Simulation summary

## monoclinic Cu1 Te4 Th1 Y1 (P2/m)
r²SCAN+D4 results
total magnetic moment per atom: 0.00 μB per atom

## rhombohedral C2 Sc2 Zr1 (R-3m)
r²SCAN+rVV10 results
remark: the magnetic order is undecided
maximum local magnetic moment: 0.03 μ_B
magnetization: 0.03 T
abs((N_↑ − N_↓)/(N_↑ + N_↓)) at E_F: 10 %

## orthorhombic Mn2 Ni2 Sn3 (Pnma)
DFT-r2SCAN results
total magnetic moment per atom: 0.00 μB per atom

## tetragonal Be1 Li1 Sb1 (P4/nmm), H interstitial
the study of a defect (r²SCAN, against HSE06's band edges) results
defect formation energy (DFE) with E_F at the center of the band gap, under defect-favoring growth conditions: 0.99 eV

## 3C-SiC (F-43m), gap: HSE06
the Bethe-Salpeter equation (on r²SCAN's bands, from HSE06's gap) results
E_opt (lowest bright exciton, band gap from HSE06): 5.61 eV

## Ruddlesden–Popper Sr3Ti2O7 (I4/mmm), (001)-oriented surface
G0W0 from r²SCAN, with the vacuum from r²SCAN results
E_vac − E_VBM at the G0W0 level: 4.87 eV
G0W0 electron affinity: 1.03 eV

## Ruddlesden-Popper Sr3Hf2O7 (Cmc21)
DFT-r2SCAN results
mass per unit volume: 6.95 g/cm³
decomposition energy ΔE_d (compound minus competing phases): 6 meV/atom
cohesive energy per atom: 6.70 eV/atom

## Zr5Hg4C4 (P-3m1), (0001) surface
DFT-r2SCAN results
remark: on (0001), next to Hg
dissociative adsorption barrier of gas-phase H2 (r2SCAN): 1.63 eV
transition-state energy E_TS for dissociative adsorption of H2 (r²SCAN): 1.63 eV
H2 dissociated-state energy with the fragments next to each other (r2SCAN meta-GGA): 1.15 eV